defect-pyrochlore KTaO3, stress-free, space group Fd-3m; r2SCAN+rVV10 (remark: not checked against measurements; the defect-pyrochlore cell's phonons weren't tested); ⟨K–X⟩ bond length 2.707 Å; ECN of K 6; ⟨Ta–X⟩ bond length 1.984 Å; ECN of Ta 6